Q: What does r²SCAN give for La<sub>5</sub>ScAg<sub>6</sub> in Immm?
A: The shear modulus is 16.4 GPa, the elastic modulus is 44.6 GPa, the Poisson ratio (ν) is 0.36, the theoretical density is 7.31 g/cm^3, the bulk modulus −V(∂P/∂V) is 54.6 GPa and the universal elastic anisotropy index is 0.32.

Q: What does r²SCAN give for BaLaF<sub>5</sub> in P4/mmm?
A: The shear modulus is 38.8 GPa, the elastic modulus is 101 GPa, the Poisson ratio (ν) is 0.30, the theoretical density is 5.66 g/cm^3, the bulk modulus −V(∂P/∂V) is 83.1 GPa and the universal elastic anisotropy index is 0.79.

Task: estimate the r²SCAN result for Ca<sub>4</sub>Ag<sub>3</sub>F<sub>12</sub> in Im-3.
Answer: shear modulus 21.2 GPa, elastic modulus 57.7 GPa, Poisson ratio (ν) 0.36, theoretical density 3.85 g/cm^3, bulk modulus −V(∂P/∂V) 70.2 GPa and universal elastic anisotropy index 0.54

Task: estimate the r²SCAN result for La3Ag4Al2 in C2/m.
Answer: shear modulus 18.6 GPa, elastic modulus 50.6 GPa, Poisson ratio (ν) 0.36, theoretical density 6.80 g/cm^3, bulk modulus −V(∂P/∂V) 58.4 GPa and universal elastic anisotropy index 1.3

Task: estimate the r²SCAN result for Mg<sub>2</sub>ZnAs<sub>2</sub> in P3m1.
Answer: shear modulus 30.2 GPa, elastic modulus 78.0 GPa, Poisson ratio (ν) 0.29, theoretical density 4.38 g/cm^3, bulk modulus −V(∂P/∂V) 62.6 GPa and universal elastic anisotropy index 0.95

Task: estimate the r2SCAN+rVV10 result for Hg<sub>2</sub>CdS<sub>3</sub> in Cc.
Answer: shear modulus 14.1 GPa, elastic modulus 39.3 GPa, Poisson ratio (ν) 0.40, theoretical density 6.64 g/cm^3, bulk modulus −V(∂P/∂V) 62.3 GPa and universal elastic anisotropy index 1.6

Task: estimate the r²SCAN result for BaGd<sub>2</sub>Si<sub>3</sub>O<sub>10</sub> in P2<sub>1</sub>/m.
Answer: shear modulus 34.1 GPa, elastic modulus 91.1 GPa, Poisson ratio (ν) 0.34, theoretical density 5.20 g/cm^3, bulk modulus −V(∂P/∂V) 89.7 GPa and universal elastic anisotropy index 3.0

Task: estimate the r²SCAN result for MgZnO<sub>2</sub> in Pmc2<sub>1</sub>.
Answer: shear modulus 46.1 GPa, elastic modulus 124 GPa, Poisson ratio (ν) 0.35, theoretical density 4.28 g/cm^3, bulk modulus −V(∂P/∂V) 136 GPa and universal elastic anisotropy index 0.01

Task: estimate the r2SCAN+U result for BaV<sub>3</sub>(BO<sub>3</sub>)<sub>4</sub> in P1.
Answer: shear modulus 64.1 GPa, elastic modulus 169 GPa, Poisson ratio (ν) 0.32, theoretical density 4.16 g/cm^3, bulk modulus −V(∂P/∂V) 142 GPa and universal elastic anisotropy index 1.3

Task: estimate the r²SCAN result for GdNi<sub>2</sub>As<sub>2</sub> in I4/mmm.
Answer: shear modulus 47.0 GPa, elastic modulus 125 GPa, Poisson ratio (ν) 0.33, theoretical density 8.77 g/cm^3, bulk modulus −V(∂P/∂V) 123 GPa and universal elastic anisotropy index 1.0

Q: What does r²SCAN give for TbAsS in Pnma?
A: The shear modulus is 61.1 GPa, the elastic modulus is 149 GPa, the Poisson ratio (ν) is 0.22, the theoretical density is 7.03 g/cm^3, the bulk modulus −V(∂P/∂V) is 89.6 GPa and the universal elastic anisotropy index is 0.44.

Task: estimate the r²SCAN result for La2Rh3IrGe4 in P-4m2.
Answer: shear modulus 74.2 GPa, elastic modulus 187 GPa, Poisson ratio (ν) 0.26, theoretical density 9.50 g/cm^3, bulk modulus −V(∂P/∂V) 128 GPa and universal elastic anisotropy index 0.36

Q: What does r²SCAN give for Ca<sub>3</sub>LaRh in C2/m?
A: The shear modulus is 12.8 GPa, the elastic modulus is 32.7 GPa, the Poisson ratio (ν) is 0.28, the theoretical density is 3.41 g/cm^3, the bulk modulus −V(∂P/∂V) is 24.2 GPa and the universal elastic anisotropy index is 0.31.

Q: What does r²SCAN give for ScMnCoSi<sub>2</sub> in I-4m2?
A: The shear modulus is 77.9 GPa, the elastic modulus is 197 GPa, the Poisson ratio (ν) is 0.27, the theoretical density is 5.01 g/cm^3, the bulk modulus −V(∂P/∂V) is 141 GPa and the universal elastic anisotropy index is 0.09.

Task: estimate the r²SCAN result for NbRh<sub>4</sub>Al<sub>5</sub> in P4/mmm.
Answer: shear modulus 107 GPa, elastic modulus 273 GPa, Poisson ratio (ν) 0.27, theoretical density 7.64 g/cm^3, bulk modulus −V(∂P/∂V) 197 GPa and universal elastic anisotropy index 0.15

Task: estimate the r²SCAN result for Hf<sub>2</sub>Ta<sub>5</sub>Fe<sub>6</sub> in R-3m.
Answer: shear modulus 86.1 GPa, elastic modulus 221 GPa, Poisson ratio (ν) 0.28, theoretical density 13.4 g/cm^3, bulk modulus −V(∂P/∂V) 168 GPa and universal elastic anisotropy index 0.18

Task: estimate the r²SCAN result for CaMgCu in Cmcm.
Answer: shear modulus 21.6 GPa, elastic modulus 55.4 GPa, Poisson ratio (ν) 0.28, theoretical density 3.11 g/cm^3, bulk modulus −V(∂P/∂V) 42.3 GPa and universal elastic anisotropy index 0.77

Task: estimate the r²SCAN result for Ba<sub>4</sub>GeSi in R-3m.
Answer: shear modulus 11.8 GPa, elastic modulus 30.2 GPa, Poisson ratio (ν) 0.27, theoretical density 4.21 g/cm^3, bulk modulus −V(∂P/∂V) 22.3 GPa and universal elastic anisotropy index 1.2

Task: estimate the r²SCAN result for BiTa<sub>7</sub>O<sub>19</sub> in P-6c2.
Answer: shear modulus 35.6 GPa, elastic modulus 101 GPa, Poisson ratio (ν) 0.42, theoretical density 8.78 g/cm^3, bulk modulus −V(∂P/∂V) 200 GPa and universal elastic anisotropy index 28

Task: estimate the r²SCAN result for Sc2MnCo5B2 in P4/mbm.
Answer: shear modulus 116 GPa, elastic modulus 285 GPa, Poisson ratio (ν) 0.23, theoretical density 6.82 g/cm^3, bulk modulus −V(∂P/∂V) 173 GPa and universal elastic anisotropy index 0.05

Task: estimate the r²SCAN result for Ba<sub>6</sub>Sc<sub>2</sub>W<sub>3</sub>O<sub>18</sub> in R-3m.
Answer: shear modulus 68.9 GPa, elastic modulus 175 GPa, Poisson ratio (ν) 0.27, theoretical density 7.14 g/cm^3, bulk modulus −V(∂P/∂V) 125 GPa and universal elastic anisotropy index 0.33

Q: What does r2SCAN+rVV10 give for Y<sub>6</sub>Bi<sub>2</sub>Sb<sub>3</sub>Te in C2/m?
A: The shear modulus is 40.5 GPa, the elastic modulus is 101 GPa, the Poisson ratio (ν) is 0.24, the theoretical density is 6.66 g/cm^3, the bulk modulus −V(∂P/∂V) is 64.5 GPa and the universal elastic anisotropy index is 1.1.

Task: estimate the r2SCAN+rVV10 result for C14H38N4NiO10 in P-1.
Answer: shear modulus 6.1 GPa, elastic modulus 16.5 GPa, Poisson ratio (ν) 0.35, theoretical density 1.54 g/cm^3, bulk modulus −V(∂P/∂V) 17.5 GPa and universal elastic anisotropy index 3.3

Task: estimate the r²SCAN result for Co<sub>5</sub>In<sub>6</sub> in Immm.
Answer: shear modulus 59.3 GPa, elastic modulus 148 GPa, Poisson ratio (ν) 0.25, theoretical density 9.05 g/cm^3, bulk modulus −V(∂P/∂V) 98.9 GPa and universal elastic anisotropy index 0.20